DFT-r2SCAN gives N3Rb (P4/mmm, #123) (+3% biaxial strain in the (100) plane) a strain energy of 5.383 meV per atom and a mean biaxial stress (tension positive) of 1.629 GPa.